{"compound": "an N vacancy with added O near the interface of Al2O3 on GaN(0001)", "system": "4.1 Å into the GaN from interface 1, the Ga face, (0001), of GaN against Al2O3", "method": "HISS", "remark": "one site in one model; not checked against measurements", "binding energy (positive if bound) relative to a free O atom (charge +1 before and after) [eV]": 8.16, "binding energy (positive if bound) relative to a free O atom (Fermi level at the VBM of GaN) [eV]": 6.37, "binding energy (positive if bound) relative to a free O atom (Fermi level at mid-gap of GaN) [eV]": 8.16, "binding energy (positive if bound) relative to a free O atom (Fermi level at the CBM of GaN) [eV]": 7.08}
{"compound": "Ca/Hf co-substituted AlN in the layered hexagonal phase, kept flat, with cation-site fractions of 8.33% and 8.33%, respectively", "system": "clamped to the wurtzite phase's (0001) plane at -3% biaxial strain, one quasi-random Al40Ca4Hf4N48 cell", "method": "LDA", "remark": "not checked against measurements", "energy relative to the wurtzite film [meV per formula unit]": 566.3}
{"compound": "CH₃OH* dissociation to CH₃O* and H* on the Rh(211) surface at a Cp precoverage of 1.7 nm⁻²", "system": "1.78 nm² cell", "method": "optB88-vdW//rev-vdW-DF2", "remark": "the same calculation in rev-vdW-DF2 missed its lab check on clean surfaces' barriers; the search may have missed a lower arrangement of the layer; any barrier to entering the layer is left out", "energy of the transition state relative to the gas-phase reactant [eV]": -0.14}
{"compound": "monoclinic zirconia", "space_group": "P2₁/c, No. 14", "system": "F_O-F_O complex, charge +1, spin 1/2, on the O site with 3 Zr at a mean 2.09 Å and the O site with 3 Zr at a mean 2.09 Å, about C1 symmetry, nucleus: Zr with 5 O at 2.11 to 2.20 Å and 2 F at 2.21 Å, with the most spin", "method": "DD-PBE0 on HSE06 geometries", "remark": "not checked against measurements", "quadrupole coupling eQVzz/h of ⁹¹Zr [MHz]": -36.8}